Computed values

crystal & system & method & remark & result \\
\hline
Ge(110), with one H on each top Ge atom & etch step (*Ge)(*GeH)2GeH + HCl(g) → (*GeH)2GeHCl + *GeH (HCl breaking the Ge-Ge back bond), 1.36 nm² cell & transition-state theory on rev-vdW-DF2//r2SCAN+rVV10 & r2SCAN+rVV10 missed its lab check on barriers & decadic logarithm of the barrier-crossing frequency per vacant site in s⁻¹ from the gas at 1 Torr and 25 °C -24.0; decadic logarithm of the barrier-crossing frequency per vacant site in s⁻¹ from the gas at 1 Torr and 250 °C -12.2; decadic logarithm of the barrier-crossing frequency per vacant site in s⁻¹ from the gas at 1 Torr and 600 °C -5.9; base-10 logarithm of the first-order rate constant in s⁻¹ for reaction of the adsorbed reactant at 25 °C -17.3 \\
α-cristobalite SiO2(101) with a single-silanol density of 4.9 nm⁻² & reaction O-SiH2(NEt2)* + N2H4 → O-SiH2(NHNH2)* + HNEt2 (co-reactant's ligand exchange; following O-H* + SiH2(NEt2)2 → O-SiH2(NEt2)* + HNEt2; the grafted Si is bonded to one O of the surface), A_cell = 1.63 nm² & transition-state theory on HSE06-D3(BJ)//r2SCAN+rVV10 with a CCSD(T) cluster correction & r2SCAN+rVV10 missed its lab check on barriers; a higher saddle may lie on the way; the products lie above the transition state & log10 of the number of barrier crossings per second per free site from the gas at 1 Torr and 100 °C -1.4; log10 of the number of barrier crossings per second per free site from the gas at 1 Torr and 200 °C -1.2; log10 of the number of barrier crossings per second per free site from the gas at 1 Torr and 300 °C -1.0; log10 of the number of barrier crossings per second per free site from the gas at 1 Torr and 400 °C -0.9; log10 of the first-order rate constant in s⁻¹ for barrier crossing from the adsorbed state at 100 °C -0.3; log10 of the first-order rate constant in s⁻¹ for barrier crossing from the adsorbed state at 200 °C 2.1 \\